[r²SCAN+rVV10 on rescaled r²SCAN geometries] Ti in P6_3/mmc, #194, argon interstitial, at 1 bar Ar, assuming no compound formation (remark: not checked against measurements): log10 of the solubility in Ar atoms per host atom (100 °C) = -87.8, log10 of the solubility in Ar atoms per host atom (400 °C) = -51.8, log10 of the solubility in Ar atoms per host atom (800 °C) = -35.0